DFT results

With DFT (r2SCAN), we obtain for Co_Mo at the (114)[1$\bar{1}$0] symmetric tilt grain boundary in C11b MoSi$_{2}$ (substituting on the most compressed Mo site, one solute atom per 0.81 nm²) (remark: not checked against measurements) a segregation energy from substitutional solution in the MoSi$_{2}$ bulk (negative when the solute is bound) of -0.11 eV.